{"compound": "GaBAl₃O₈", "space_group": "Cm", "method": "PBEsol", "ΔH_f [eV per atom]": -2.51}